| Crystal | Space group | System | Functional | Remark | Surface energy [J/m2] | expt. |
|---|---|---|---|---|---|---|
| Ru₅Co₂ | R3̄m | (112̄0)-oriented surface, 4.0 Å thick | PET-OMat-S (machine-learned potential) | - | 2.61 | - |
| rutile IrO₂ | - | (101)-oriented surface, 12.9 Å thick | MACE-MPA-0 (machine-learned potential) | - | 1.74 | - |
| SrRh2Zn2 | I4/mmm | (100) surface, 4.3 Å film | MACE-MPA-0 (machine-learned potential) | - | 0.89 | - |
| LaTiGe | P4/nmm | (100) surface, 4.1 Å film | hybrid DFT (HSE06) | doubtful: it includes the strain energy of another functional's geometry | 1.17 | - |
| Co₂Pt₂Ni₃ | C2/m | (100)-oriented surface, 12.0 Å thick | HSE12s | doubtful: it includes the strain energy of another functional's geometry | 1.46 | - |
| Mg3PtAl3Ge2 | P-62m | (10-10) surface, 17.5 Å film | PET-OMAD-S (machine-learned potential) | - | 0.99 | - |
| pyroxene SrCoGe₂O₆ | - | (001)-oriented surface, 10.5 Å thick | r2SCAN+rVV10 | doubtful: it includes the strain energy of another functional's geometry | 1.17 | - |
| SrAl₂H₂ | P3̄m1 | (112̄0)-oriented surface, 13.5 Å thick | DFT-LDA | doubtful: it includes the strain energy of another functional's geometry | 1.22 | - |
| IrPtTe6 | R-3 | (11-20) surface, 13.1 Å film | PET-OMat-S (machine-learned potential) | - | 0.42 | - |
| CdO | P6₃/mmc | (101̄1)-oriented surface, 8.2 Å thick | MACE-MPA-0 (machine-learned potential) | - | 0.76 | CdO (Fm-3m): mean surface energy 0.5 J/m² (rough surface enthalpy from heat of dissolution of powder, heat of solution calorimetry) |
| Zr₄Zn₃Al | P4/mmm | (110)-oriented surface, 6.5 Å thick | DFT-LDA | doubtful: it includes the strain energy of another functional's geometry | 1.86 | - |
| NaO | Cmce | (110)-oriented surface, 8.6 Å thick | MACE-MPA-0 (machine-learned potential) | - | 0.49 | - |
| Na₂AgAuTe₂ | P6̄m2 | (112̄0)-oriented surface, 9.3 Å thick | hybrid DFT (HSE06) | doubtful: it includes the strain energy of another functional's geometry | 0.26 | - |
| ordered Hf₀.₅Zr₀.₅Ge | Pmc2₁ | (110)-oriented surface, 9.4 Å thick | hybrid DFT (HSE06) | doubtful: it includes the strain energy of another functional's geometry | 1.87 | - |
| W₃Si₄ | I4/mmm | (100)-oriented surface, 7.9 Å thick | hybrid DFT (HSE06) | doubtful: it includes the strain energy of another functional's geometry | 3.20 | - |
| CoB | I41/amd | (110) surface, 5.2 Å film | hybrid DFT (HSE06) | doubtful: it includes the strain energy of another functional's geometry | 2.61 | - |
| BaMgH₄ | Cmcm | (110)-oriented surface, 7.9 Å thick | PBEsol+D3(BJ) | doubtful: it includes the strain energy of another functional's geometry | 0.81 | - |
| Ti3MoC4 | I4/mmm | (100) surface, 4.3 Å film | PET-OMat-S (machine-learned potential) | - | 1.56 | - |
| Sn₃SeTe₂ | P3̄m1 | (112̄0)-oriented surface, 4.4 Å thick | MACE-MPA-0 (machine-learned potential) | - | 0.12 | - |
| ScHf₃C₂S₂ | P3m1 | (112̄0)-oriented surface, 8.4 Å thick | MACE-MPA-0 (machine-learned potential) | - | 1.97 | - |
| bct Sn | I4/mmm | (001) surface, 16.9 Å film | hybrid DFT (HSE06) | doubtful: it includes the strain energy of another functional's geometry | 0.34 | Sn (phase not stated): mean surface energy 0.68 J/m² (at melting point) |
| VRh₅ | Cmmm | (010)-oriented surface, 16.9 Å thick | LDA (VWN) | doubtful: it includes the strain energy of another functional's geometry | 2.70 | - |
| Ti₂NbGe₆ | C222 | (001)-oriented surface, 20.2 Å thick | DFT (r2SCAN) | - | 1.67 | - |
| Pb2SnSeTe2 | P3m1 | (11-20) surface, 8.9 Å film | hybrid DFT (HSE06) | - | 0.20 | - |